Calculated properties

the gas-phase dissociative ionization e⁻ + GeH3 → GeH2⁺ (as loosely held pieces) + H + 2 e⁻ by ωB97M-V//ωB97X-D3(BJ) (remark: not checked against measurements) → 0 K thermochemical threshold energy 11.10 eV
Ruddlesden-Popper form of Sr<sub>4</sub>Ti<sub>3</sub>O<sub>10</sub>, (001) film at +3% biaxial strain, space group Aea2 by r2SCAN+rVV10 (remark: not checked against measurements; the Ruddlesden-Popper cell can't hold tilts that may lower it) → strain energy relative to the unstrained cell 294.6 meV per formula unit, mean in-plane stress (positive for tension) 6.0 GPa
AlZr<sub>3</sub> (Pm-3m) by r2SCAN + SOC (remark: not checked against measurements) → squared Drude plasma energy 14.0 eV²
Ru(0001)-(2×2) with 0.25 ML of O in hcp sites, surface Ru atom (bonded to 9 Ru, and to Cl of the adsorbate; 1.2 Å below the adsorbate-free surface's top heavy atom; one of 3 alike) beside the adsorbed product of the step HfCl4 → HfCl3* + Cl*, at a coverage of 0.99/nm² by r2SCAN+rVV10 (remark: the product may have lower forms) → shortest Ru-Ru bond distance 2.58 Å, longest Ru–Ru bond 2.76 Å, Ru(surface)-Cl(adsorbate) bond distance 2.48 Å
Si(100)-(2×1):H with one H per dimer atom, aniline adsorbed, 1.18 nm² supercell by rev-vdW-DF2//r2SCAN+rVV10 (remark: not checked against measurements) → energy change on adsorption of the intact molecule (negative if bound) -0.38 eV
amorphous SiO<sub>2</sub> with a surface OH density of 4.1 nm⁻², band of the O-H stretch of OH bonded to Si (2 modes per cell) at the reacting site before the step O-H* + SiMe2(NMe2)2 → O-SiMe(NMe2)2* + CH4, cell area 1.5 nm² by GGA-PBEsol (remark: not checked against measurements; one small patch, and a learned potential made the glass; rough, from few k-points) → in-plane IR intensity per cell (x + y) 160 km/mol
Al on the Hf sublattice at the 180° domain boundary on (010) in polar orthorhombic Hf<sub>0.5</sub>Zr<sub>0.5</sub>O<sub>2</sub> (Pca2_1, No. 29), with the tetragonal pattern kept and the polar layers in register, cations ordered in planes that alternate along c, at -2% biaxial strain across the polar axis, charge -1, defect at (0, 0, 0) of the non-polar parent's cell, one defect per 53 Å² of wall by PBEsol on r2SCAN+rVV10 geometries (remark: not checked against measurements; the periodic cell distorts the wall's potential step; a lower state, in which the wall leaves or distant rows reverse, isn't counted; uncorrected for its images' field, which can attract the wall) → defect binding energy at the domain wall, where positive values favour binding 0.318 eV
aqueous-phase scission of the Si-O linkage by F⁻ in the Si(CH<sub>3</sub>)<sub>2</sub>F-OSiH<sub>3</sub> cluster representing a low-κ organosilicate dielectric, associative attack at 1 molar etchant, with 3 more water molecules included explicitly by r2SCAN-D4/SMD//B3LYP-D4 (remark: this method missed its lab check) → Gibbs free energy of activation ΔG‡ at 25 °C for the greatest climb from the reactants or any previously reached minimum 64.9 kJ mol⁻¹, decadic logarithm of the Eyring–Polanyi rate per bond in s⁻¹ at 25 °C with etchant at 1 mol dm⁻³ 1.4
gaseous BMe2(AsH3)⁻, singlet, rearranged, anion of: (arsine)dimethylboron by ωB97X-D3(BJ) → ZPE correction 2.759 eV
adsorbed NH on Al/Ir-terminated IrAl(110) by rev-vdW-DF2 (remark: this method missed its lab check) → reaction energy of formation from gaseous NH<sub>3</sub> and gaseous H<sub>2</sub> -0.12 eV
Nb(CH3NCH2)(N(CH3)2) adsorbed on Si-terminated NbSi2(10-12) by r2SCAN+rVV10//rev-vdW-DF2 (remark: the same calculation in rev-vdW-DF2 missed its lab check) → ΔE<sub>form</sub> (ref. Nb(s), CH<sub>4</sub>(g), NH<sub>3</sub>(g), H<sub>2</sub>(g)) 2.00 eV
orthorhombic antipolar Hf<sub>0.5</sub>Zr<sub>0.5</sub>O<sub>2</sub> (space group No. 61, Pbca) containing titanium on 37.5% of its cation sites, σ = 0, single SQS configuration, Ti<sub>12</sub>Hf<sub>10</sub>Zr<sub>10</sub>O<sub>64</sub> by r2SCAN+rVV10 → cell volume per cation 31.17 Å^3